Calculated properties

[r2SCAN+rVV10] rhombohedral BiAlO₃: D_calc = 8.58 g/cm³, energy relative to the most stable decomposition products = 30 meV per atom, atomization energy per atom = 5.31 eV atom⁻¹ [measured: density 8.201 g/cm³ (perovskite, from unit-cell volume)]
[DFT-r2SCAN] CaB₂O₄ in C2, No. 5: D_calc = 2.73 g/cm³, energy relative to the most stable decomposition products = 31 meV per atom, atomization energy per atom = 6.59 eV atom⁻¹ [measured: CaB2O4 (calciborite, Pccn): density 2.88 g/cm³]
[r2SCAN+rVV10] HgHfO3 in R-3c: D_calc = 10.98 g/cm³, energy relative to the most stable decomposition products = 68 meV per atom, atomization energy per atom = 5.62 eV atom⁻¹
[DFT-r2SCAN] YCuO3 in R-3c: D_calc = 6.26 g/cm³, energy relative to the most stable decomposition products = 72 meV per atom, atomization energy per atom = 5.54 eV atom⁻¹
[r2SCAN+U] Mn9O8F2 in C2: D_calc = 4.45 g/cm³, energy relative to the most stable decomposition products = 31 meV per atom
[DFT-r2SCAN] Li₂OsNbO₆ in Pc, No. 7: D_calc = 6.41 g/cm³, energy relative to the most stable decomposition products = 15 meV per atom, atomization energy per atom = 5.62 eV atom⁻¹
[DFT-PBE] Li₂Mo₃S₄ in P1, No. 1: D_calc = 4.80 g/cm³, energy relative to the most stable decomposition products = -13 meV per atom, atomization energy per atom = 4.77 eV atom⁻¹
[DFT-r2SCAN] Ag2SrSiS4 in I-42m: D_calc = 4.34 g/cm³, energy relative to the most stable decomposition products = -13 meV per atom, atomization energy per atom = 4.02 eV atom⁻¹ [measured: density 4.379 g/cm³ (tetragonal, X-ray density)]
[DFT-r2SCAN] EuCl3 in P63/m: D_calc = 4.25 g/cm³, atomization energy per atom = 3.79 eV atom⁻¹ [measured: density 4.414 g/cm³ (hexagonal, 298 K, X-ray density)]
[BEEF-vdW] NaNi₂As₂ in I4/mmm, No. 139: D_calc = 5.63 g/cm³, density of states at the Fermi level = 0.60 per eV per atom
[DFT-r2SCAN] GdNiIn₂ in Cmcm, No. 63: D_calc = 8.86 g/cm³, energy relative to the most stable decomposition products = -22 meV per atom, atomization energy per atom = 3.87 eV atom⁻¹, density of states at the Fermi level = 0.43 per eV per atom
[r2SCAN+rVV10] LiCuTe₂ in Cmc2₁, No. 36, ISPIN = 1: D_calc = 5.60 g/cm³, atomization energy per atom = 3.09 eV atom⁻¹, density of states at the Fermi level = 0.07 per eV per atom
[r2SCAN+rVV10] Sr(OH)F·2H2O in Pmc21: D_calc = 2.78 g/cm³, atomization energy per atom = 4.06 eV atom⁻¹
[r2SCAN+rVV10] NaAg2TaTe4 in P-42m: D_calc = 5.14 g/cm³, energy relative to the most stable decomposition products = 67 meV per atom, atomization energy per atom = 3.58 eV atom⁻¹
[DFT-r2SCAN] ordered Ba₀.₅Sr₀.₅F₂ in P6̄, No. 174: D_calc = 5.20 g/cm³, energy relative to the most stable decomposition products = 33 meV per atom, atomization energy per atom = 5.40 eV atom⁻¹
[DFT-r2SCAN] Tl₃U₄O₁₂ in P4/mmm, No. 123: D_calc = 9.27 g/cm³, energy relative to the most stable decomposition products = 26 meV per atom, atomization energy per atom = 6.13 eV atom⁻¹, density of states at the Fermi level = 0.71 per eV per atom
[DFT-r2SCAN] RuNbO₄ in Cmmm, No. 65: D_calc = 6.35 g/cm³, atomization energy per atom = 6.05 eV atom⁻¹, density of states at the Fermi level = 0.263 per eV per atom
[DFT-r2SCAN] K₂CuO₃ in Immm, No. 71: D_calc = 3.20 g/cm³, energy relative to the most stable decomposition products = 188 meV per atom, atomization energy per atom = 3.33 eV atom⁻¹
[r2SCAN+rVV10] r-BS in R-3m: D_calc = 2.59 g/cm³, energy relative to the most stable decomposition products = -47 meV per atom, atomization energy per atom = 5.18 eV atom⁻¹
[DFT-PBE] TiVNi₂Ga₂ in P6₃/mmc, No. 194: D_calc = 7.33 g/cm³, energy relative to the most stable decomposition products = 48 meV per atom, atomization energy per atom = 4.63 eV atom⁻¹, density of states at the Fermi level = 0.71 per eV per atom
[DFT-r2SCAN] LiVH₄ in P4/mmm, No. 123, ISPIN = 1: D_calc = 2.67 g/cm³, atomization energy per atom = 2.81 eV atom⁻¹, density of states at the Fermi level = 0.11 per eV per atom
[DFT-r2SCAN] ScMn₆Ge₆ in P6/mmm, No. 191: D_calc = 7.32 g/cm³, energy relative to the most stable decomposition products = 0 meV per atom, atomization energy per atom = 3.88 eV atom⁻¹, density of states at the Fermi level = 0.23 per eV per atom
[DFT-PBE] NbGa₅ in P4/mmm, No. 123: D_calc = 7.03 g/cm³, energy relative to the most stable decomposition products = 69 meV per atom, atomization energy per atom = 3.48 eV atom⁻¹, density of states at the Fermi level = 0.43 per eV per atom
[DFT-r2SCAN] AgAsSe₂ in P2₁/c, No. 14: D_calc = 5.93 g/cm³, energy relative to the most stable decomposition products = 30 meV per atom, atomization energy per atom = 2.82 eV atom⁻¹
[DFT-r2SCAN] Cu₂NiO₃ in Pmmn, No. 59: D_calc = 6.63 g/cm³, energy relative to the most stable decomposition products = 38 meV per atom, atomization energy per atom = 4.35 eV atom⁻¹
[r2SCAN+U] CoS₂O₆ in R3̄, No. 148: D_calc = 3.15 g/cm³
[DFT-r2SCAN] Ti4Co7Si3 in R-3: D_calc = 6.86 g/cm³, energy relative to the most stable decomposition products = 21 meV per atom, atomization energy per atom = 5.33 eV atom⁻¹, density of states at the Fermi level = 0.22 per eV per atom
[DFT-PBE] NbFeAs in P6̄2m, No. 189: D_calc = 8.66 g/cm³, energy relative to the most stable decomposition products = 101 meV per atom, atomization energy per atom = 5.38 eV atom⁻¹, density of states at the Fermi level = 0.65 per eV per atom
[DFT-r2SCAN] NaGdCl4 in P-1: D_calc = 3.47 g/cm³, energy relative to the most stable decomposition products = -5 meV per atom, atomization energy per atom = 4.15 eV atom⁻¹
[r2SCAN+rVV10] La(CN2)Cl in P21/m: D_calc = 4.50 g/cm³, energy relative to the most stable decomposition products = -65 meV per atom, atomization energy per atom = 6.10 eV atom⁻¹
[DFT-r2SCAN] Ca₃NiMn₆O₁₆ in Cm, No. 8: D_calc = 4.34 g/cm³, energy relative to the most stable decomposition products = 34 meV per atom, atomization energy per atom = 5.22 eV atom⁻¹
[r2SCAN+U] Na₅Ti₃O₈ in F222, No. 22: D_calc = 3.72 g/cm³, energy relative to the most stable decomposition products = 40 meV per atom